optB86b-vdW gives Mg substituting for Cr in rock-salt CrN (Fm-3m) (1 in 16) (remark: not the ground state; doubtful) a net spin moment of the cell of 28.6 μB.
mTASK gives a (100)-oriented surface of Mn₃Al₂B₂ (Cmmm) (4.3 Å film) (remark: doubtful) a work function of 3.85 eV.